potassium zinc osmium oxide (K2ZnOsO6) (Fm-3m, no. 225) / r2SCAN / εs 24